First-principles data

surface-hydroxylated m-ZrO2(-111) (4.5 OH_br/nm²), surface Zr atom (bonded to 6 O, and to P of the adsorbate; 1.6 Å below the adsorbate-free surface's top heavy atom) beside intact adsorbed PH3, coverage 0.75 × 10¹⁴ cm⁻² by HSE06 ΔSCF on r²SCAN+rVV10 geometries (remark: its lab check passed, but had no case like this; its calibration, in a metal, may not carry over; less sure for a transition metal in a compound) => core-level Zr 3d5/2 binding energy (from the vacuum level of the adsorbate-free surface, calibrated to one measured line) 185.83 eV